Calculated properties

At the r2SCAN level, the (110) facet of Gd2US5 (space group Pnma) (S termination above 2 S, from the bulk band edges) shows an ionization potential of 4.75 eV.